otherwise clean GaN(10-10), reaction OH* + H* → O* + H2(g) (elimination from an adsorbed fragment; the group's H leaves with the other site's H, and its O atom bonds to that site) at two bonded surface atoms (Ga-OH and N-H), 1.32 nm² cell | r2SCAN+rVV10 | r(O-N), bond formed, in the product geometry 1.52 Å